First-principles data

RaSr2MgSi2O8 [P-3m1, trigonal]; r2SCAN shifted to the HSE06 gap; static refractive index n(0): 1.75; ε_∞: 3.07; 589 nm refractive index: 1.77; birefringence Δn at long wavelengths: 0.031; Δn at 589 nm: 0.032; Abbe coefficient: 63
C17H15ClO [P-1]; r2SCAN+rVV10; 2p-projected electron count per C site in the occupied bands: 2.8; VBM-referenced center of mass of the occupied C 2p partial DOS: -4.75 eV; 1s-projected electron count per H site in the occupied bands: 0.7; VBM-referenced center of mass of the occupied H 1s partial DOS: -5.42 eV; 2p-projected electron count per O site in the occupied bands: 4.6; VBM-referenced center of mass of the occupied O 2p partial DOS: -3.00 eV
La2CrSbO7 [Imma, orthorhombic]; HSE06; calculated minimum direct band gap: 3.71 eV; calculated SOC-corrected band gap: 3.20 eV
AgZn8Ga2 [C2/m, monoclinic]; r2SCAN; Ag 4d PDOS at E_F (states/eV/Ag atom): 0.031; Zn 3d PDOS at E_F (states/eV/Zn atom): 0.006; Ga 4s PDOS at E_F (states/eV/Ga atom): 0.052; Ga 4p PDOS at E_F (states/eV/Ga atom): 0.34